DFT results

Q: What does LDA give for SrRuTeO6 [P312] (-2.25% biaxial strain in the (0001) plane)?
A: The magnetic moment per atom is 0.22 μB/atom.

Q: What does r2SCAN give for Nb7Ni [R-3m] (under uniaxial strain of +0.5% in the [11-20] direction)?
A: The cell parameter a is 9.247 Å, the unit-cell parameter c is 11.07 Å, the volumetric mass density is 8.587 g/cc, the mean nearest-neighbor separation is 2.744 Å, the minimum first-shell distance around Nb is 2.676 Å and the longest Nb–neighbour distance in the first coordination sphere is 3.277 Å.